Calculated properties

Formula  Space group  System  Theory  Remark  Maximum zone-center phonon frequency (no LO-TO splitting) [cm⁻¹]
In3BN3P  #156  +2% biaxial strain in (11-20), no Poisson relaxation  DFT-r2SCAN  doubtful: the smearing may have much effect on the result; without LO-TO splitting  862
GaAl2N2P  #119  -  PET-OMat-S (machine-learned potential)  without LO-TO splitting  588
RbMgBiBr6  #149  fixed CsMgBiBr6 cell  DFT (LDA)  without LO-TO splitting  244
AgSnF6  #2  -  DFT (LDA)  doubtful; without LO-TO splitting  546